Calculated properties

DFT (r2SCAN) run on TiSi in Pnma, Br migration by the interstitial mechanism, at rest Br takes a site of Si and pushes that atom out, at the highest saddle for diffusion along [010], Br next to 2 Si and 4 Ti, host Ti displaced off the lattice sites finished: vibrational energy ħω of Br in the fixed host (lower of two modes across the path) = 30 meV, vibrational energy ħω of Br in the fixed host (higher of two modes across the path) = 42 meV